Simulation summary

Crystal, Symmetry, Method, Result
ordered MgSe0.5S0.5, R-3m, DFT (r2SCAN), percent change in lattice parameter a per 1% change in volume 0.34; per cent change in c-axis length for a unit-cell volume change of 1 per cent 0.33
Ga6Y, P4/nbm, DFT (r2SCAN), percent change in lattice parameter a per 1% change in volume 0.40; per cent change in c-axis length for a unit-cell volume change of 1 per cent 0.20
AlB2-type scandium diboride, P6/mmm, DFT (r2SCAN), percent change in lattice parameter a per 1% change in volume 0.30; per cent change in c-axis length for a unit-cell volume change of 1 per cent 0.39
AlGa2Ag3Se6, I-4, DFT (r2SCAN), percent change in lattice parameter a per 1% change in volume 0.28; per cent change in c-axis length for a unit-cell volume change of 1 per cent 0.44
InMg2AgTe4, I-42m, r2SCAN+rVV10, percent change in lattice parameter a per 1% change in volume 0.32; per cent change in c-axis length for a unit-cell volume change of 1 per cent 0.36
ordered Cd0.5Zn0.5Se, Pmn21, r2SCAN+rVV10, percent change in lattice parameter a per 1% change in volume 0.38; percent change in lattice parameter b per 1% change in volume 0.29; per cent change in c-axis length for a unit-cell volume change of 1 per cent 0.33
GaRhY, Pnma, DFT (r2SCAN), percent change in lattice parameter a per 1% change in volume 0.43; percent change in lattice parameter b per 1% change in volume 0.31; per cent change in c-axis length for a unit-cell volume change of 1 per cent 0.26
NiAs-type palladium monotelluride, -, DFT (r2SCAN), percent change in lattice parameter a per 1% change in volume 0.31; per cent change in c-axis length for a unit-cell volume change of 1 per cent 0.38
Al3Ru4B2, P4/mmm, DFT (r2SCAN), percent change in lattice parameter a per 1% change in volume 0.34; per cent change in c-axis length for a unit-cell volume change of 1 per cent 0.32
Fe5SiB2, I4/mcm, DFT (r2SCAN), percent change in lattice parameter a per 1% change in volume 0.31; per cent change in c-axis length for a unit-cell volume change of 1 per cent 0.38
Sn4Hf5, P63/mcm, DFT (r2SCAN), percent change in lattice parameter a per 1% change in volume 0.33; per cent change in c-axis length for a unit-cell volume change of 1 per cent 0.33
alpha-copper diarsenate, -, DFT (r2SCAN), percent change in lattice parameter a per 1% change in volume 0.77; percent change in lattice parameter b per 1% change in volume 0.10; per cent change in c-axis length for a unit-cell volume change of 1 per cent 0.32